Computed values

TM predicts that hexagonal Nb$_{6}$CuP$_{2}$ (No. 189) has a near-Fermi-level density of states (DOS, window half-width ≈ 0.2 eV) of 0.806 states/eV per atom. HISS+SOC gives Zr3TiV2Ge4 (Amm2) a near-Fermi-level density of states (DOS, window half-width ≈ 0.2 eV) of 0.396 states/eV per atom. DFT (PBEsol) gives Mn2AgSnTe4 (I-42m) (on the lattice of Mn2AgSnSe4) a near-Fermi-level density of states (DOS, window half-width ≈ 0.2 eV) of 0.368 states/eV per atom and a max. atomic spin moment m$_{s}$ of 3.278 μ_B. SOGGA gives monoclinic NiAgCu$_{2}$ (No. 10) (biaxially strained by -1% in the (100) plane) a near-Fermi-level density of states (DOS, window half-width ≈ 0.2 eV) of 0.519 states/eV per atom, a Fermi velocity averaged over the Fermi surface of 5.022 10⁵ m/s, an E(ε) − E(0) of 2.645 meV atom⁻¹ and an avg. in-plane stress (+ = tension) of -3.327 GPa. r²SCAN+SOC gives hexagonal CrO (chromium(II) oxide) (No. 189) (remark: not the ground state) a near-Fermi-level density of states (DOS, window half-width ≈ 0.2 eV) of 0.554 states/eV per atom, a max. atomic spin moment m$_{s}$ of 3.646 μ_B and a maximum magnitude of the site-projected orbital moment of 0.058 μ_B. DFT (r2SCAN) gives Zr2NiGeSi (C2/m) a near-Fermi-level density of states (DOS, window half-width ≈ 0.2 eV) of 0.554 states/eV per atom. BEEF-vdW gives tetragonal Cu$_{2}$SiSe$_{4}$ (No. 121) a near-Fermi-level density of states (DOS, window half-width ≈ 0.2 eV) of 0.819 states/eV per atom. SG4 gives hexagonal YRu$_{2}$Cd$_{3}$ (No. 191) (pressurized to 5 GPa) a near-Fermi-level density of states (DOS, window half-width ≈ 0.2 eV) of 0.954 states/eV per atom.